PBEsol run on La replacing Al in the TiN(001) / a-Al2O3 / TiN(001) stack with 5.2 O atoms per nm² in excess, 3.6 Å from the electrode's outer plane at interface 1, in the amorphous Al2O3, at a site bonded to 1 N + 5 O, 8.6×10¹³ per cm² (remark: one site in one model; the defect moves or rebonds away from this site; includes a wider rearrangement of the stack; only its sign was checked against measurements) finished: ΔΦ_B,n (> 0 when the effective work function increases) = -0.88 eV
PBEsol run on C on O's site in a stack of monoclinic HfO2(001) between Ti3AlC(001) electrodes, 1.5 Å from the electrode's outer plane at interface 1, at a site bonded to 2 Hf + 1 Ti, 7.5×10¹³ per cm² (remark: one site in one model; the defect moves or rebonds away from this site; the oxide holds a little charge at the Fermi level; only its sign was checked against measurements) finished: ΔΦ_B,n (> 0 when the effective work function increases) = 0.15 eV
LAK run on N vacancy in a stack of orthorhombic Hf0.5Zr0.5O2 between TiN(111) electrodes, 3.5 angstrom beneath interface no. 1 within the electrode, bonding partners 6 Ti, 6.3×10¹³ per square centimetre (remark: one site in one model; the oxide holds a little charge at the Fermi level; only its sign was checked against measurements) finished: ΔΦ_B,n (> 0 when the effective work function increases) = 0.03 eV
LAK run on Al_N in a stack of (010)-oriented m-ZrO2 between (001)-oriented TiN electrodes with an O excess of 5.5 nm⁻², interface 1, 2.0 Å from the electrode's outer plane, site bound to 5 Ti, 9.2×10¹³ /cm² (remark: one site in one model; the defect moves or rebonds away from this site; includes another atom's leaving its site; only its sign was checked against measurements) finished: ΔΦ_B,n (> 0 when the effective work function increases) = -0.38 eV